| Formula | Space group | Functional | Formation energy [eV per atom] |
|---|---|---|---|
| FeGe2TaO8 | Pm | r2SCAN+U | -2.20 |
| Mn₃Ru₃AlAs₂ | P6̄2m | r2SCAN | -0.41 |